DFT results

crystal; space group; functional; bulk modulus [GPa]
SmPt3Zn2; P6/mmm; DFT (r2SCAN); 163
PrCu₂Ge₂; I4/mmm; DFT (r2SCAN); 106
Y₂Ir₂Al; Immm; DFT-LDA; 142
Na₂Cu(C₃H₂O₃N₃)₄·6H₂O; P1̄; r²SCAN+rVV10; 33